Computed values

Task: estimate the r²SCAN result for Y<sub>2</sub>NBi [P4/nmm].
Answer: heat of formation -1.55 eV per atom

Q: What does GGA-PBEsol give for Pt<sub>5</sub>CrP [P4/mmm] (FM)?
A: The heat of formation is -0.34 eV per atom.

Q: What does r²SCAN give for YTeS [Cm]?
A: The heat of formation is -1.61 eV per atom.

Task: estimate the SevenNet-0 (machine-learned potential) result for GaFeHf<sub>4</sub> [P4/mcc].
Answer: heat of formation -0.37 eV per atom

Q: What does MACE-MPA-0 (machine-learned potential) give for MgCdY6Al4 [P4/mmm]?
A: The heat of formation is -0.37 eV per atom.

Q: What does MACE-MPA-0 (machine-learned potential) give for NbTaS [P4mm] (remark: doubtful: it includes the strain energy of another functional's geometry)?
A: The heat of formation is -0.62 eV per atom.

Task: estimate the rev-vdW-DF2 result for Mo<sub>3</sub>ZrS<sub>2</sub>Te<sub>6</sub> [P3m1].
Answer: heat of formation -0.48 eV per atom

Task: estimate the LDA result for BiI [F-43m].
Answer: heat of formation 0.26 eV per atom
Experimentally, BiI (C2/m) has a formation enthalpy of -13.33 kcal/mol (298 K).

Q: What does SevenNet-l3i5 (machine-learned potential) give for InAlCo<sub>4</sub>Fe<sub>2</sub> [P4/nmm]?
A: The heat of formation is -0.20 eV per atom.

Q: What does GGA-PBEsol give for CaAs [P63/mmc] (started as NiAs type)?
A: The heat of formation is -0.80 eV per atom.

Q: What does r²SCAN give for Bi<sub>2</sub>ZrHf<sub>3</sub>As<sub>2</sub> [P3m1]?
A: The heat of formation is -0.79 eV per atom.

Task: estimate the r2SCAN+D4 result for Lu<sub>2</sub>O<sub>2</sub>S [P-3m1].
Answer: heat of formation -3.55 eV per atom